| crystal | symmetry | method | result |
|---|---|---|---|
| monoclinic CeLi2Se4Y | P2/m, #10 | r²SCAN | distance to the next valence band of its spin 1.35 eV; distance to the valence top of the other spin 1.38 eV |
| orthorhombic CuF7Os | Imma, #74 | r²SCAN | sizes of spin moments (with spin-orbit coupling, Cu) 0.74 μB; sizes of spin moments (with spin-orbit coupling, Os) 1.31 μB |
| orthorhombic Ag3In2MgY3 | Amm2, #38 | r²SCAN | permittivity at 633 nm (ε1) -5.1; permittivity at 633 nm (ε2) 19 |
| C14H12F2N4O4 | Cc | r2SCAN+rVV10 | energy above hull 269 meV/atom; cohesive energy 5.04 eV/atom; density 1.61 g/cm³ |
| CdGa2SiO6 | C2/c | r²SCAN | volume 12.3 Å³/atom |
| hexagonal NaNbTe2 | P63/mmc, #194 | r2SCAN+rVV10 | electrons per atom (filled shells, Nb 4d) 4.4; band centre from the valence band top (filled shells, Nb 4d) -2.38 eV; electrons per atom (filled shells, Te 5s) 1.7; band centre from the valence band top (filled shells, Te 5s) -11.86 eV; electrons per atom (filled shells, Te 5p) 4.5; band centre from the valence band top (filled shells, Te 5p) -3.51 eV |
| tetragonal Al2BaTe4 | P4/nbm, #125 | r2SCAN+rVV10 shifted to the HSE06 gap | theoretical onset above band gap 0.94 eV; onset of direct absorption at 10 per μm 3.43 eV; direct absorption at 589 nm 0.00 per μm; efficiency of an ideal solar cell 0.5 μm thick by direct absorption 3.2 % |
| wurtzite ZnS | P63mc | r2SCAN shifted to the HSE06 gap | onset of direct absorption at 1 per μm 3.49 eV; theoretical onset above band gap 0.04 eV; onset of direct absorption at 10 per μm 4.78 eV; direct absorption at 589 nm 0.00 per μm; efficiency of an ideal solar cell 0.5 μm thick by direct absorption 1.3 % |